YAlWO6 (P312) was studied in PBEsol, where its static dielectric constant equals 23.8.

Cs$_{2}$Na$_{2}$SeTe (P4mm) was studied in PBEsol, where its static dielectric constant equals 9.1.

RbTlSe (R3m) was studied in r²SCAN+D3(BJ)-ATM, where its static dielectric constant equals 9.3.

Sc$_{2}$InAl$_{2}$N$_{5}$ (C2/m) was studied in r2SCAN, where its static dielectric constant equals 43.7.

Within r²SCAN+D3(BJ)-ATM, Ba$_{2}$BiNbO$_{6}$ (C2/m) is found to have a static dielectric constant of 232.4.

Within PBEsol, SrLa2HfO6 (R3) is found to have a static dielectric constant of 18.9.

Sc$_{2}$S$_{3}$ (R-3c) was studied in r2SCAN, where its static dielectric constant equals 20.6.

Within r2SCAN, CdBi$_{2}$HfO$_{6}$ (R3) (with the lattice vectors of MgBi$_{2}$HfO$_{6}$) is found to have a static dielectric constant of 33.3.

RbCsSc2Se4 (P-6m2) was studied in r2SCAN, where its static dielectric constant equals 13.7.

CuBC4N4 (P-43m) (-2.4% biaxial strain in the (111) plane) was studied in N12, where its static dielectric constant equals 3.2.

Within r2SCAN, AgAlO2 (Pna21) (-1.2% biaxial strain in the (001) plane) is found to have a static dielectric constant of 8.7.

Within PBEsol, Au$_{2}$In$_{2}$S$_{3}$Se (C2) (remark: doubtful) is found to have a static dielectric constant of 15.2.

Within PBEsol, Li$_{2}$InAlSe$_{3}$S (P1) is found to have a static dielectric constant of 8.2.

Within PBEsol, GaAl$_{2}$N$_{3}$ (I-4m2) (-4.5% strain applied along the [001] axis) is found to have a static dielectric constant of 9.0.

KNa$_{2}$SbO$_{4}$ (I-42m) was studied in r2SCAN, where its static dielectric constant equals 6.8.

MgCdZn$_{2}$Te$_{4}$ (R3m) was studied in PBEsol (remark: doubtful), where its static dielectric constant equals 10.8.

LuSc$_{3}$O$_{6}$ (R3) was studied in r2SCAN, where its static dielectric constant equals 17.9.

CaTe (P6$_{3}$/mmc) (1.5 GPa, relaxed from the NiAs prototype) was studied in PBEsol, where its static dielectric constant equals 12.0.

Within PBEsol, Cl$_6$K$_2$LaRb (R3) is found to have a static dielectric constant of 5.5.

Within PBEsol, Mg2Cd2ZnTe5 (I-4m2) (remark: doubtful) is found to have a static dielectric constant of 10.1.

Within r2SCAN, RbCaCO$_{3}$F (P-6m2) (with the lattice vectors of RbSrCO$_{3}$F) is found to have a static dielectric constant of 11.3.

Cu$_{2}$ZnI$_{3}$Cl (Cm) was studied in r2SCAN, where its static dielectric constant equals 6.7.

Ca$_{3}$MgPSbI$_{2}$ (Pm) was studied in r2SCAN (remark: doubtful), where its static dielectric constant equals 12.0.

LiSr$_{2}$O$_{6}$I (R-3) was studied in r²SCAN+D4, where its static dielectric constant equals 14.6.